{"compound": "SrSm2BeO5", "space_group": "I4/mcm", "method": "PBEsol", "energy to lift an f electron into the empty bands, in the Hubbard-I limit [eV]": 6.5}
{"compound": "MoSiAs", "space_group": "P4/nmm", "method": "r²SCAN", "density [g/cm³]": 7.17, "cohesive energy [eV/atom]": 4.64, "states at Fermi level [per eV per atom]": 0.556}
{"compound": "CoMnO3(OH)", "space_group": "P21", "method": "r²SCAN+U", "bulk modulus [GPa]": 204}
{"compound": "Sr2CaAsN", "space_group": "Imma", "method": "r²SCAN+rVV10", "volume [Å³ per atom]": 24.3}